## Cr$_{3}$Mo$_{3}$Si$_{2}$ (space group R32)
DFT-PBEsol results
remark: doubtful: it includes the strain energy of another functional's geometry
formation energy referenced to the Pm$\bar{3}$n phases of Cr$_{3}$Si and Mo$_{3}$Si: 42.29 meV per atom